[a mean-field microkinetic model on optB88-vdW//rev-vdW-DF2 (worse than guessing on published processes)] RuOF4/SiH4 thermal ALD process for Ru on Ru(0001), doses: 10 Pa for 2 s then 100 Pa for 10 s, with 5 s purges (remark: this model missed its lab check; some by-products' volatility is assumed; no growth of Ru, with solid SiO2 favoured; that may be false, as this functional puts deposition too far uphill): net areal density of Ru atoms added per cycle at 100 °C = 0.00 atoms/nm²